First-principles data

SevenNet-l3i5 (machine-learned potential) predicts that Hf3C2Sb (P6_3/mmc) ((0001)-plane biaxial strain: -0.75%) has a volume of 16 Å3/atom.